First-principles data

Crystal; Space group; Functional; ΔE_f [eV per atom]
defect chalcopyrite HgIn2Se4; -; PET-OMAD-S (machine-learned potential); -0.44
tetragonal Ir2RhNi; I-4m2; DFT-HSE06; 0.05